Computed values

* MoNb3Zr2 (space group R-3m): derived from r2SCAN and from Eliashberg theory (on PBEsol's linear response) Bc(0 K) 138 mT